Computed values

IrFe4 (No. 87), +2% strain applied along the [110] axis | r²SCAN | calculated bandgap energy 0.0 eV
MgCs2I2Cl2 (No. 139), -2.25% strain applied along the [100] axis | HSE06 | calculated bandgap energy 4.5 eV
Ba2Al3InO8 (P3) | HISS+SOC | calculated bandgap energy 5.4 eV
In4CuAu (No. 123) | PBEsol | calculated bandgap energy 0.0 eV